DFT results

r2SCAN+U run on NaMnZr2F11 (C2/m) finished: formation energy from the elements = -3.7 eV atom⁻¹
r²SCAN run on Ca₂Au₇Al₁₂ (P-3) finished: reflectivity (450 nm) = 57 %, reflectivity (550 nm) = 56 %, reflectivity (633 nm) = 62 %, reflectivity (650 nm) = 63 %
r²SCAN run on Li₂IrPdN (P4/mmm) finished: Fermi-level density of states = 0.26 per eV per atom
r2SCAN+U+rVV10 run on Fe(OH)Cl (P21/c) finished: in-plane electron effective mass = 18 mₑ, electron effective mass for density of states calculations = 16 mₑ, effective density of states at the conduction band edge at 300 K = 1.6e+21 cm⁻³, energy of the next same-spin conduction band above the lowest conduction band = 0.00 eV, hole effective mass = 41 mₑ, effective mass of holes within the layers = 31 mₑ
r²SCAN run on Pd2VTe4 (C2/m) finished: NN Pd–Te separation = 2.68 angstrom, NN V–Te separation = 2.75 angstrom
r²SCAN run on K₃Au₅In (Imma) finished: Vzz at the In nucleus = 5.99 ×10²¹ V/m², asymmetry parameter η of the In EFG tensor = 0.97, absolute value of eQV_zz/h at the indium nucleus = 112 MHz, highest ν_NQR(In) = 17.2 MHz
r²SCAN run on NaTi₂SbO₆ (P4mm) finished: electron effective mass for density of states calculations = 3.8 mₑ, effective density of states at the conduction band edge at 300 K = 1.9e+20 cm⁻³, splitting between the lowest and second-lowest conduction bands = 0.57 eV, hole effective mass = 0.65 mₑ, hole DOS mass mdh = 0.67 mₑ, valence-band effective DOS at 300 K = 1.4e+19 cm⁻³
r²SCAN run on Ba4In2N (I41/amd) finished: average volume per atom = 35 A^3/atom